Computed values

## InGaZnO4 (P2/m, No. 10), F in an interstitial position adjacent to a Sn-for-Ga substitution, Ga and Zn ordered in rows, charge +1, spin 1/2, about Cs symmetry, nucleus: In with 6 O at 2.16 to 2.26 Å, 5.15 Å from the atom with the most spin
DD-PBE0 on HSE06 geometries results
remark: the isotropic part lacks core polarization
¹¹⁵In isotropic hyperfine constant: -8.30 MHz
¹¹⁵In anisotropic HF coupling A_aniso (A∥ = A_iso + 2A_aniso): 0.09 MHz

## c-In2O3, In vacancy adjacent to a Mg-for-In substitution, charge -1, spin 1/2, on the In site with 6 O at a mean 2.18 Å and the In site with 6 O at a mean 2.19 Å, about C1 symmetry, nucleus: In with 6 O at 2.09 to 2.49 Å, 3.33 Å from the atom with the most spin
HSE results
remark: the isotropic part lacks core polarization
¹¹⁵In isotropic hyperfine constant: -31.6 MHz
¹¹⁵In anisotropic HF coupling A_aniso (A∥ = A_iso + 2A_aniso): 1.07 MHz